* C5H4O2N2 in P21, no. 4: r2SCAN+rVV10 slope of E_g versus pressure -23.5 meV/GPa, calculated derivative of the band gap with respect to ln V 0.35 eV, calculated change in the smallest direct energy gap per unit volumetric strain 0.47 eV, bulk modulus (K) 15.0 GPa